Computed values

amorphous SiO2 with 4.1 OH per nm², reaction O-H* + O-Sn(OH)3* → (O)2Sn(OH)2* + H2O (condensation; following O-H* + SnCl4 → O-SnCl3* + HCl and then O-SnCl3* + H2O → O-SnCl2(OH)* + HCl and then O-SnCl2(OH)* + H2O → O-SnCl(OH)2* + HCl and then O-SnCl(OH)2* + H2O → O-Sn(OH)3* + HCl; the grafted Sn is bonded to one O and one OH of the surface), 1.45 nm² cell
functional: r2SCAN+rVV10
remark: not checked against measurements; one patch of a glass that a learned potential made
energy barrier: 0.34 eV
ΔE‡_rev (adsorbed products → TS): 0.68 eV
maximum rise in energy from any state to a later one on the full reaction and desorption profile: 0.92 eV

clean germanium (111) surface with a 2×2 array of adatoms, reaction H2S(g) → SH* + H* (dissociative adsorption; SH goes to the Ge adatom and H to the Ge rest atom) at an adatom and the nearest rest atom (bare Ge and bare Ge), periodic surface cell, 1.66 nm²
functional: RPBE//r2SCAN+rVV10
remark: r2SCAN+rVV10 missed its lab check on barriers
activation barrier relative to the adsorbed state: 0.25 eV
ΔETS with reactants at infinite separation as reference: 0.34 eV
reverse barrier height Eb,rev: 1.00 eV
Ea,overall (largest energy increase from any state to a later one): 0.34 eV

β-Si3N4(0001) with a mixed termination of 6.0 OH nm⁻² and 6.0 NH nm⁻², etch step (*N)SiF3 + HF(g) → *NH + SiF4(g) (HF breaking the last Si-N back bond, with a neighbouring group of the surface as the proton's relay; once the site has reacted with 2 HF), supercell cross-section 1.50 nm²
functional: HSE06-D3(BJ)//r2SCAN+rVV10 with a ωB97M-V cluster correction
remark: r2SCAN+rVV10 missed its lab check on barriers; a lower path may exist; the surface is metastable, as it has a lower form
activation barrier relative to the adsorbed reactants: 2.06 eV
saddle-point energy relative to the separated-reactant asymptote: 1.50 eV
ΔE‡_rev (adsorbed products → TS): 2.37 eV